Formula & Space group & System & Method & Electron work function [eV] \\
\hline
Nb-Cu-Al compound NbCuAl & I4mm & (110) face, film thickness 16.2 Å & PBEsol & 4.25 \\